DFT results

Calculations on ErYSeO6 (P312, #149) with r2SCAN+rVV10 yield a mean atomic volume of 12.6 Å^3/atom. Calculations on Ti4Ge2N7 (R-3m, #166) with r²SCAN yield a formation energy per atom of -1.23 eV per atom. Calculations on Sr3AgNb3O11 (Cmc21, #36) with r²SCAN yield a calculated lowest direct bandgap of 2.12 eV. Calculations on ZrTi2Nb (Pmm2, #25) with r²SCAN yield a formation energy per atom of 0.11 eV per atom. With r2SCAN+rVV10, we obtain for Ag2BiGeO5 (P21/c) a formation energy per atom of -0.97 eV per atom. With DD-r2SCANH, we obtain for titanium dioxide (TiO2) (P42/nnm, #134) a DD-r²SCANH E_g(min. direct) − E_g(fundamental) of 0.21 eV. With r2SCAN+U, we obtain for CuFeRh2O5 (R3m, #160) an elastic shear modulus of 57 GPa and a Young modulus of 156 GPa. Calculations on Li2FeF4 (I4/m, #87) with r2SCAN+U yield a net magnetization of 0.00 μB per atom. With r²SCAN, we obtain for Ir2O3F (P21, #4) a calculated band gap of 0.00 eV. With r2SCAN+rVV10, we obtain for arsenic monofluoride (AsF) (P31, #144) a calculated density of 4.03 g cm⁻³, an energy above the convex hull of competing phases of 244 meV atom⁻¹ and an atomization energy per atom of 3.26 eV per atom. Calculations on CuGe2As3 (Cc, #9) with r²SCAN yield a mean atomic volume of 22.0 Å^3/atom. Calculations on V6Fe12Ga5Ge (Pmmm, #47) with PBEsol+DMFT at 600 K with a fixed double counting yield a magnetic-ion contribution to the states at the poorer edge of the DMFT gap (0 if there is no gap or a wide band sets it) of 0.00 % and a DMFT average long-lived local moment per Fe atom of 0.30 μB. Calculations on SnMoN2 (P2/m, #10) with r2SCAN+rVV10 yield a mean atomic volume of 13.7 Å^3/atom. Calculations on Zr10CoPd10Pb9Bi (Pmm2, #25) with r²SCAN yield a formation energy per atom of -0.57 eV per atom. Calculations on iron ditelluride (FeTe2) (Pa-3, #205) (double counting: fixed, bands: r2scan, kelvin: 600) with r2SCAN+DMFT at 600 K with a fixed double counting yield a magnetic-ion contribution to the states at the poorer edge of the DMFT gap (0 if there is no gap or a wide band sets it) of 0.00 %. As measured, P2O5 (amorphous) has an optical gap of 8.6 eV (UV absorption edge). With DD-RSH-CAM, we obtain for phosphorus pentoxide (P2O5) (C2221, #20) a calculated band gap of 10.60 eV. Calculations on InAlTe3 (Cc, #9) with r2SCAN+rVV10 yield a mean atomic volume of 34.1 Å^3/atom. Calculations on BaTa3Zn5 (Pmma, #51) with r²SCAN yield a mean atomic volume of 19.9 Å^3/atom. Calculations on VB2O4 (P21) with r2SCAN+U yield an elastic shear modulus of 131 GPa and a Young modulus of 319 GPa. With r²SCAN, we obtain for Cu5RuO4 (P-1, #2) a mean atomic volume of 11.2 Å^3/atom. Calculations on the (110) facet of B2 MgAu with r²SCAN yield a specific surface energy of 0.92 J/m². With r²SCAN, we obtain for Co6RhPt (Pmma, #51) a bulk modulus B_0 of 229 GPa. With r2SCAN+rVV10, we obtain for CrBi3As (P3) a calculated density of 8.84 g cm⁻³, an energy above the convex hull of competing phases of 109 meV atom⁻¹, an atomization energy per atom of 2.95 eV per atom and a density of states at the Fermi level of 0.30 per eV per atom. Calculations on CaCuCoF7 (Imma, #74) with r2SCAN+U yield a net magnetization of 0.00 μB per atom. Calculations on KNiCoSe2 (C222, #21) with r²SCAN yield a calculated band gap of 0.00 eV. Calculations on Ti12Mn12C5 (F-43m, #216) (spin-restricted) with r²SCAN yield a formation energy per atom of -0.22 eV per atom. Calculations on CrNbRuSe6 (C2/m, #12) with r2SCAN+rVV10 yield a calculated density of 6.31 g cm⁻³, an energy above the convex hull of competing phases of 45 meV atom⁻¹, an atomization energy per atom of 4.43 eV per atom and a density of states at the Fermi level of 0.26 per eV per atom. Calculations on HfTi7 (Im-3m, #229) with r²SCAN yield a calculated density of 5.82 g cm⁻³, an energy above the convex hull of competing phases of 105 meV atom⁻¹, an atomization energy per atom of 4.80 eV per atom and a density of states at the Fermi level of 1.05 per eV per atom. Calculations on La3MoS6 (P21/m, #11) with r2SCAN+rVV10 yield a calculated density of 5.18 g cm⁻³, an energy above the convex hull of competing phases of 56 meV atom⁻¹ and an atomization energy per atom of 5.79 eV per atom. Calculations on CoPd3Zn4 (I4/mmm, #139) (double counting: fixed, bands: r2scan, kelvin: 600) with r2SCAN+DMFT at 600 K with a fixed double counting, paramagnetic yield a DMFT gap in the paramagnetic phase of 0.0 eV, a DMFT mass enhancement of 1.50, a largest dynamically screened local magnetic moment along a single axis in the paramagnetic phase (DMFT) of 0.50 μB and a maximum root-mean-square z component of the instantaneous local moment in DMFT of 1.33 μB. Calculations on Be7Mn2O11 (P21, #4) with HSE yield a mean atomic volume of 7.8 Å^3/atom. Calculations on CuMn3O4 (C2/m, #12) with r2SCAN+U yield an energy of the lowest non-ferromagnetic order relative to the ferromagnetic state of -20.8 meV per magnetic atom.